Calculations on the reaction O-WF5* + H2O + H2O → O-WF4(OH)* + HF + H2O (co-reactant's ligand exchange; following O-H* + WF6 → O-WF5* + HF; the grafted W is bonded to one O of the surface) on hydroxylated α-cristobalite SiO<sub>2</sub>(101) with 4.9 single silanols per nm² (1.63 nm² supercell) with r2SCAN+rVV10 (remark: not checked against measurements) yield a co-adsorption energy of both molecules before reaction (negative if bound) of -1.41 eV, a reaction energy (from the separated reactants to the separated products) of 0.07 eV, a reaction energy (from the separated reactants to the separated products, at the best site found) of -0.03 eV, a reaction energy (from the separated reactants to the adsorbed products, before desorption) of -1.37 eV and a desorption energy of both gaseous products of 1.44 eV. With rev-vdW-DF2//r2SCAN+rVV10, we obtain for the etch step (*N)2(*NH)Si(OCH3) + HF(g) + H2O(g) → (*N)2(*NH)SiF + CH3OH(g) + H2O(g) (HF replacing OCH3, with H2O as the proton's relay) on NH<sub>2</sub>/NH-terminated β-Si<sub>3</sub>N<sub>4</sub>(0001) (6.0 NH<sub>2</sub>/nm², 6.0 NH/nm²) (cell area 1.50 nm²) (remark: not checked against measurements) a co-adsorption energy of both molecules before reaction (negative if bound) of -1.26 eV, a reaction energy (from the separated reactants to the separated products) of -0.45 eV, a reaction energy (from the separated reactants to the adsorbed products, before desorption) of -1.30 eV and a desorption energy of both gaseous products of 0.85 eV. With ωB97M-V//r2SCAN+rVV10 with a CCSD(T) cluster correction, we obtain for the etch step (*Si)3SiF + HF(g) + HF(g) → (*Si)2SiF2 + *SiH + HF(g) (HF breaking the Si-Si back bond, with a second HF as the proton's relay) on (111) surface of silicon with one H atop every top-layer Si atom (1.15 nm² supercell) (remark: not checked against measurements) a co-adsorption energy of both molecules before reaction (negative if bound) of -0.62 eV, a reaction energy (from the separated reactants to the separated products) of -0.54 eV, a reaction energy (from the separated reactants to the adsorbed products, before desorption) of -0.76 eV and a desorption energy of the gaseous product of 0.22 eV. Calculations on the etch step (*Ge)3GeCl + H2O(g) + H2O(g) → (*Ge)3Ge(OH) + HCl(g) + H2O(g) (H2O replacing Cl, with a second H2O as the proton's relay) on Ge(111):Cl (1 Cl per top Ge) (cell area 1.25 nm²) with RPBE//r2SCAN+rVV10 (remark: not checked against measurements) yield a co-adsorption energy of both molecules before reaction (negative if bound) of -0.05 eV, a reaction energy (from the separated reactants to the separated products) of 0.44 eV, a reaction energy (from the separated reactants to the adsorbed products, before desorption) of 0.25 eV and a desorption energy of both gaseous products of 0.19 eV. Calculations on the etch step *Hf + *NH2 + HF(g) + NH3(g) → *Hf-F + NH3(g) + NH3(g) (HF turning NH2 into NH3, with NH3 as the proton's relay) on aminated m-HfO<sub>2</sub>(001) (3.8 bridging NH<sub>2</sub>/nm², 3.8 bridging OH/nm²) (1.06 nm² supercell) with r2SCAN+rVV10 (remark: not checked against measurements; the surface is metastable, as it has a lower form) yield a co-adsorption energy of both molecules before reaction (negative if bound) of -1.47 eV, a reaction energy (from the separated reactants to the separated products) of -0.30 eV, a reaction energy (from the separated reactants to the separated products, at the best site found) of -1.10 eV and a reaction energy (from the separated reactants to the adsorbed products, before desorption) of -2.00 eV.